Calculated properties

[r²SCAN] Gd2TiO5 in Pnma: B_0 = 142 GPa